AuCu3Zn4 (P4/mmm)
functional: r2SCAN+SOC
density of states within about 0.4 eV of the Fermi level: 0.240 states/eV per atom